DFT results

* Hf2SnSiO8 [I-4m2]: r²SCAN volume per atom 11.9 Å^3/atom